Computed values

formula, case, method, remark, result
In-Ga-O in the amorphous phase (In:Ga at. ratio 1:5), "O atom (bonded to 1 In and 2 Ga at 1.82 to 2.08 Å) (the lower in coupling of 2 such), defect-free quenched configuration #5", HSE06 on r2SCAN geometries, such values missed their lab check; a learned potential made the glass, ¹⁷O C_Q 3.39 MHz
In-Zn-O in the amorphous phase (In:Zn at. ratio 2:1), "O atom (bonded to 2 In and 1 Zn; 3.02 Å from the defect) at interstitial H (charge -1; as H on metal; nearest metals Zn at 1.7 Å, In at 2.1 Å, In at 3.0 Å, Zn at 3.3 Å and In at 3.9 Å)", HSE06 on r2SCAN geometries, such values missed their lab check; a learned potential made the glass; usually not the lowest form at this charge, ¹⁷O C_Q 5.33 MHz
amorphous Ga-Zn oxide (Ga:Zn = 1:1), "O atom (bonded to 1 Ga and 3 Zn at 1.85 to 2.07 Å), defect-free, quenched sample 8", r²SCAN, such values missed their lab check; a learned potential made the glass, ¹⁷O C_Q 2.55 MHz; asymmetry parameter of the nuclear quadrupole interaction 0.39
a-In–Ga–Zn–O with cation ratio In:Ga:Zn = 2:3:1, "O atom (bonded to 2 Ga and 2 Zn at 1.90 to 2.15 Å), defect-free quenched configuration #8", r²SCAN, "such values missed their lab check; a learned potential made the glass; the sign means little, as η is near 1", ¹⁷O C_Q -2.49 MHz; asymmetry parameter of the nuclear quadrupole interaction 1
Ga-Zn-O in the amorphous phase (Ga:Zn at. ratio 2:1), "O atom (bonded to 1 Ga and 2 Zn; 3.08 Å from the defect) at an O vacancy holding one H (charge +1; as H on metal; the missing O was bonded to 2 Ga and 1 Zn; nearest metals Ga at 1.9 Å, Zn at 2.0 Å, Ga at 2.5 Å, Ga at 2.5 Å and Zn at 3.5 Å)", LAK on r2SCAN geometries, such values missed their lab check; a learned potential made the glass; includes a lasting rearrangement of the glass, ¹⁷O C_Q 3.79 MHz
amorphous In-Ga oxide (In:Ga = 1:1), "O atom (bonded to 3 In; 2.50 Å from the defect) at an O vacancy holding one H (charge -1; as H on metal; the missing O was bonded to 3 In and 1 Ga; nearest metals Ga at 1.7 Å, In at 2.0 Å, In at 2.4 Å, In at 2.7 Å and In at 2.9 Å)", HSE06 on r2SCAN geometries, "such values missed their lab check; a learned potential made the glass; the structure isn't a minimum in HSE06; it may ionize in a larger cell; metals trap two of the electrons, and in HSE06 such forms are almost never as stable as charge +1", ¹⁷O C_Q 5.71 MHz
amorphous In-Ga-Zn oxide (In:Ga:Zn = 3:1:1), "O atom (bonded to 3 In and 1 Ga; 3.30 Å from the defect) at an O vacancy (charge +2; the missing O was bonded to 2 In and 1 Ga; nearest metals Ga at 2.1 Å, In at 2.2 Å, In at 2.3 Å, In at 3.1 Å and Zn at 3.4 Å)", HSE06 on r2SCAN geometries, such values missed their lab check; a learned potential made the glass, ¹⁷O C_Q 2.96 MHz
amorphous In-Ga-Zn oxide (In:Ga:Zn = 1:1:4), "O atom (bonded to 2 In and 2 Zn; 2.02 Å from the defect) at interstitial H (charge +1; as a hydroxyl; nearest metals Zn at 2.4 Å, Zn at 2.5 Å, Zn at 2.5 Å, Zn at 2.7 Å and In at 3.2 Å)", HSE06 on r2SCAN geometries, such values missed their lab check; a learned potential made the glass, ¹⁷O C_Q 2.94 MHz
Ga-Zn-O in the amorphous phase (Ga:Zn at. ratio 1:2), "O atom (bonded to 1 Ga and 3 Zn; to 1 Ga and 2 Zn without the defect; 3.42 Å from the defect) at an O vacancy (charge +2; the missing O was bonded to 1 Ga and 2 Zn; nearest metals Zn at 1.7 Å, Ga at 2.6 Å, Zn at 3.1 Å, Zn at 3.2 Å and Ga at 3.3 Å)", r²SCAN, "such values missed their lab check; a learned potential made the glass; the sign means little, as η is near 1", ¹⁷O C_Q -3.38 MHz; asymmetry parameter of the nuclear quadrupole interaction 1
a-In–Ga–Zn–O with cation ratio In:Ga:Zn = 5:1:6, "O atom (bonded to 2 In and 2 Zn; 3.42 Å from the defect) at an O vacancy with one H 3.3 Å away (charge -1; as H on metal; the missing O was bonded to 2 In and 2 Zn; the metals nearest to the vacant site are In at 1.6 Å, Zn at 1.8 Å, Zn at 2.0 Å, Zn at 2.3 Å and Zn at 3.6 Å)", LAK on r2SCAN geometries, "such values missed their lab check; a learned potential made the glass; it may ionize in a larger cell; metals trap two of the electrons, and in HSE06 such forms are almost never as stable as charge +1", ¹⁷O C_Q 1.10 MHz
amorphous In-Ga oxide (In:Ga = 2:1), "O atom (bonded to 2 In and 2 Ga at 1.84 to 2.52 Å), defect-free, quenched sample 8", r²SCAN, such values missed their lab check; a learned potential made the glass, ¹⁷O C_Q -3.92 MHz; asymmetry parameter of the nuclear quadrupole interaction 0.70
a-In–Ga–Zn–O with cation ratio In:Ga:Zn = 3:1:2, "O atom (bonded to 2 In and 1 Ga; 2.68 Å from the defect) at an O vacancy with one H 2.0 Å away (charge -1; as H on metal; the missing O was bonded to 3 In; the metals nearest to the vacant site are In at 1.7 Å, In at 1.7 Å, In at 2.2 Å, Ga at 3.6 Å and Ga at 3.6 Å)", HSE06 on r2SCAN geometries, "such values missed their lab check; a learned potential made the glass; metals trap two of the electrons, and in HSE06 such forms are almost never as stable as charge +1", ¹⁷O C_Q 4.61 MHz